When Cd2AgBiO4 in Pmc21 is calculated with DFT-PBE, the ΔHf is -0.9 eV per atom.
We ran SevenNet-0 (machine-learned potential) on Pb2ZrTiO6 (PZT 50/50) in Amm2 (remark: without LO-TO splitting) and found that its highest phonon wavenumber at q = 0 (without LO–TO splitting) is 679 1/cm.
We ran DFT-r2SCAN on BSbO4 in I41/amd and found that its calculated energy band gap is 2.2 eV.
We ran DFT-PBEsol on NbPO5 (niobium oxyphosphate) in P4/nmm (remark: doubtful) and found that its harmonic average of the effective mass of holes over crystal directions is 1.975 m_0.